Mo₂As₃ (C2/m) / PBEsol+DMFT / largest lasting magnetic moment of any d shell in the paramagnetic regime: 0.121 μ_B / largest instantaneous d-shell magnetic moment: 1.759 μ_B / effective mass enhancement: 1.097
IrMn (P4/mmm), +1% biaxial strain in the (001) plane / PBEsol+DMFT / largest lasting magnetic moment of any d shell in the paramagnetic regime: 2.063 μ_B / largest instantaneous d-shell magnetic moment: 2.770 μ_B
VSn₄S₆Se₄ (P3m1) / PBEsol+DMFT / largest lasting magnetic moment of any d shell in the paramagnetic regime: 1.396 μ_B / largest instantaneous d-shell magnetic moment: 2.116 μ_B / effective mass enhancement: 2.341
W2MoTe6 (P-6m2) / PBEsol+DMFT / largest lasting magnetic moment of any d shell in the paramagnetic regime: 0.000 μ_B / largest instantaneous d-shell magnetic moment: 1.787 μ_B